{"formula": "cubic Rb2RhCl6", "sg": "Fm-3m, No. 225", "xc": "r²SCAN+rVV10", "mean Bader basin volume (Rb) [Å³]": 25.7, "mean Bader basin volume (Rh) [Å³]": 12.5, "mean Bader basin volume (Cl) [Å³]": 27.9}
{"formula": "tetragonal LiAuO2", "sg": "I4_122, No. 98", "xc": "DFT-r2SCAN", "mean Bader basin volume (Li) [Å³]": 3.1, "mean Bader basin volume (Au) [Å³]": 18.5, "mean Bader basin volume (O) [Å³]": 12.7}
{"formula": "Y5Rh3", "sg": "P4/ncc", "xc": "DFT-r2SCAN", "mean Bader basin volume (Y) [Å³]": 17.5, "mean Bader basin volume (Rh) [Å³]": 33.8}
{"formula": "monoclinic ordered Rb0.5K0.5Cl3", "sg": "P2/m, No. 10", "xc": "r²SCAN+rVV10", "mean Bader basin volume (Rb) [Å³]": 26.5, "mean Bader basin volume (K) [Å³]": 21.7, "mean Bader basin volume (Cl) [Å³]": 27.8}